Computed values

Q: What does r2SCAN meta-GGA give for Sc at the Σ5 (210)[001] symmetric tilt grain boundary in bcc Mo (boundary loaded with 1.13 solute atoms per nm²) (remark: this method missed its lab check)?
A: The segregation energy from its most stable site in bulk Mo (negative if bound) (most stable site) is -0.61 eV.